{"compound": "ordered BaZnGe₀.₅Sn₀.₅", "space_group": "P6̄m2, hexagonal", "system": "-3% uniaxial strain along [0001]", "method": "DFT (PBEsol)", "DOS within ~0.2 eV of EF [states/eV per atom]": 0.271, "stress along the uniaxial loading direction (positive for tension) [GPa]": -1.466}
{"compound": "SrScAgSSe2", "space_group": "Cmcm", "method": "GW (G₀W₀@HSE06)", "calculated Eg [eV]": 2.4}
{"compound": "LiH₃NI", "space_group": "P2₁, monoclinic", "method": "rSCAN", "electron band mass [m₀]": 0.39}
{"compound": "Mn₅Fe₂Ni₇", "space_group": "P4/mmm, tetragonal", "system": "+2.4% biaxial strain in the (001) plane", "method": "SevenNet-l3i5 (machine-learned potential)", "average volume per atom [A^3/atom]": 12}
{"compound": "LaPd₆Sb", "space_group": "P4/mmm, tetragonal", "method": "SCAN", "DOS within ~0.2 eV of EF [states/eV per atom]": 0.316}
{"compound": "α-Ga₄GeO₈", "system": "+1.5% uniaxial strain along [010]", "method": "GFN1-xTB (tight binding)", "strain energy per atom [meV atom⁻¹]": 1.316, "stress along the uniaxial loading direction (positive for tension) [GPa]": 2.390}
{"compound": "ordered InTe₀.₅S₀.₅", "space_group": "Ima2, orthorhombic", "system": "+2.4% biaxial strain in the (001) plane", "method": "rev-vdW-DF2", "average volume per atom [A^3/atom]": 31}
{"compound": "Ba₄Pd₂Au", "space_group": "R3̄m, rhombohedral", "method": "PET-OMAD-S (machine-learned potential)", "lowest zone-centre optic mode frequency (negative when imaginary) [cm-1]": 41.19}